Calculated properties

With PBEsol on HSE06 geometries, we obtain for a Cu interstitial neighboring C incorporated on the O sublattice (Cu_i–C_O) in low quartz (silicon(IV) oxide) (charge +1, spin 1, about C1 symmetry, nucleus: O with 2 Si at 1.61 to 1.62 Å, 2.7 Å from the atom with the most spin) (remark: the ground state is unsure) a ¹⁷O isotropic hyperfine coupling constant of -11.1 MHz, a ¹⁷O anisotropic HFCC A_aniso (A∥ = A_iso + 2A_aniso) of -2.65 MHz, a C_Q(¹⁷O) of -4.79 MHz and a spin density integrated over the atom's Voronoi cell of 0.042 electrons.